With sX-LDA, we obtain for WGeO4 [Pnna] a theoretical lowest direct bandgap of 1.536 eV.
Calculations on MgTlO6I [P312] with HSE yield a theoretical lowest direct bandgap of 2.280 eV.
Calculations on WO3 [Pm-3m] (P = 10 GPa) with MN12-SX yield a theoretical lowest direct bandgap of 3.254 eV. As measured, WO3 (P21/c) at ambient pressure has a smallest direct gap of 3.5 eV (direct optical gap, photoelectrochemical).
With HSE, we obtain for SrPbSn2O6 [I-42m] (under biaxial strain of -1.5% in the (100) plane) a theoretical lowest direct bandgap of 3.835 eV, a median optical transition energy of 9.368 eV, a strain-induced change in total energy of 6.354 meV atom⁻¹ and a half-trace of the in-plane stress tensor (compression negative) of -4.954 GPa.
With M08-HX, we obtain for BTe [Fmm2] ([010]–[100] shear strain: +2.25%) (remark: doubtful: the k-points may have missed a band edge, or a crossing of bands) a theoretical lowest direct bandgap of 5.414 eV.
With TASK, we obtain for MgScNO [Pbcm] (at 1.5 GPa) a theoretical lowest direct bandgap of 2.393 eV.
Calculations on Hf3ZrNi4Ga2Sb2 [C2] ([001] axis strained uniaxially by -2.4%) with GGA-PBEsol yield a theoretical lowest direct bandgap of 0.394 eV.
Calculations on GaAlAs2 [C2/m] with r2SCAN+D4 yield a theoretical lowest direct bandgap of 0.730 eV.